DFT-PBEsol run on rhombohedral ordered Mg0.2Hg0.8Se (R3m) finished: cell volume per atom = 28.3 Å3/atom